Within DFT-r2SCAN, monoclinic calcium dysprosium manganese boride CaDy3Mn4B16 in Pm is found to have a ρ of 6.60 g/cm3, an energy relative to the most stable decomposition products of 3 meV atom⁻¹ and a DOS at EF of 0.25 per eV per atom.
rhombohedral calcium scandium nitride Ca2Sc3N4 in R-3m was studied in DFT-PBEsol, where its ρ equals 3.49 g/cm3, its energy relative to the most stable decomposition products equals 68 meV atom⁻¹ and its DOS at EF equals 0.08 per eV per atom.